Calculated properties

Within hybrid DFT (HSE06), CMoNTa in P31m is found to have a calculated Eg of 0.0 eV.

Within AM05, Sc3IrGa2Al3 in P-62m is found to have a calculated Eg of 0.0 eV.

Within r²SCAN+rVV10, BiSbTe3 in Cm is found to have a calculated Eg of 0.3 eV.

SnGe4S2Te3 in Cm was studied in DFT (r2SCAN), where its calculated Eg equals 0.4 eV.

Within B3LYP, AlO in Imm2 is found to have a calculated Eg of 3.7 eV.

Within HSE12s, Hf2SbTi in P4/mmm is found to have a calculated Eg of 0.0 eV.

Within HSEsol, Cs2KAuF6 in Fm-3m (on the lattice of Cs2KCuF6) (remark: doubtful: a missing or small moment may come from starting with too little spin, or none) is found to have a calculated Eg of 0.0 eV.

Within HISS, Mo2SSe2Te in Pm ((001)-plane biaxial strain: -2%) is found to have a calculated Eg of 1.5 eV.

Fe2MnSi3 in Cmmm was studied in HSE03, where its calculated Eg equals 0.0 eV.

Bi3O2SbSe4 in Cm was studied in r²SCAN0+SOC, where its calculated Eg equals 1.5 eV.

C4CsN3 in P-1 was studied in SCAN, where its calculated Eg equals 4.1 eV.

Ag2HgSiTe4 in I-42m was studied in hybrid DFT (HSE06), where its calculated Eg equals 0.7 eV.

MoN2 in P-6m2 (-3% biaxial strain in the (0001) plane, other dimensions held) was studied in hybrid DFT (HSE06), where its calculated Eg equals 1.6 eV.

AgInSb in Ima2 was studied in DFT (LDA), where its calculated Eg equals 0.0 eV.

Al6IrRuTi in P4mm was studied in DFT (r2SCAN), where its calculated Eg equals 0.0 eV.

PdPtScY in Amm2 was studied in hybrid DFT (HSE06), where its calculated Eg equals 0.0 eV.

Ca2F2S in P-3m1 was studied in HSEsol, where its calculated Eg equals 4.7 eV.

SrAg2P in I-4m2 was studied in hybrid DFT (HSE06), where its calculated Eg equals 0.0 eV.

Within hybrid DFT (HSE06), SbScSe in P4/nmm ([001] axis strained by +4.5%, remaining dimensions unchanged) is found to have a calculated Eg of 0.0 eV.

FI in P2_1/c was studied in HSE06+D3(BJ), where its calculated Eg equals 2.3 eV.

Within rVV10, Hf2Se8SnV in P3m1 is found to have a calculated Eg of 0.0 eV.

w-BN (uniaxial [11-20] strain of -1.2%) was studied in AM05, where its calculated Eg equals 5.0 eV. Experiment gives unstrained BN (hexagonal, P63/mmc) a band gap of 6.0 eV.

Within DFT (LDA), AlCu2InNb8 in P422 is found to have a calculated Eg of 0.0 eV.

CrNa2S4Ti in P2/m (keeping the Na2TiCrSe4 lattice) was studied in PBEsol+DMFT, where its calculated Eg equals 0.0 eV.

Within HSE03, GeSi3Ti4Y4 in I4mm is found to have a calculated Eg of 0.0 eV.

Within hybrid DFT (HSE06), FMnSe in P3m1 (+0.75% [11-20]/[1-100] shear strain) is found to have a calculated Eg of 0.0 eV.

Within r²SCAN+SOC, L12 Ni3Pd is found to have a calculated Eg of 0.0 eV.

Within HISS+SOC, AsO5Ta in P4/nmm is found to have a calculated Eg of 6.4 eV.

Ga5InP3Sb3 in P3m1 ((11-20)-plane biaxial strain: -2%) was studied in DFT (LDA), where its calculated Eg equals 0.0 eV.

Within DFT (PBEsol), Au2Cu2SnSb in I4mm (+2% biaxial strain in the (001) plane) is found to have a calculated Eg of 0.0 eV.

Ga3Al2N4P in Cm was studied in hybrid DFT (HSE06), where its calculated Eg equals 1.3 eV.

AgAl3Cu2 in P-3m1 was studied in rev-vdW-DF2, where its calculated Eg equals 0.0 eV.